DFT results

Crystal, Symmetry, System, Functional, Remark, Result
tetragonal GeSn₄Te₅, #79, -, PBEsol, -, V/N 30 Å^3/atom
orthorhombic Fe₂Co₅Ge (iron cobalt germanide), #55, -, PBEsol, without LO-TO splitting, highest Γ-point phonon frequency 309 cm-1
CaMn2Bi2, P-3m1, "neutral Mn vacancy, 30-atom cell, from the pure elements", LDA, doubtful: it includes the strain energy of another functional's geometry, defect formation enthalpy ΔHf 0.2 eV
cubic Mg-Pt compound MgPt₇, #225, "Fe(Pt) (next to 12 Pt), x_Fe = 3.57%", PBEsol, -, DOS near EF (about ±0.4 eV) 0.958 states/eV per atom; degree of spin polarisation around EF 2.09 %; total spin magnetic moment of the cell 3.865 Bohr magnetons; largest single-site spin moment (m_max) 3.023 Bohr magnetons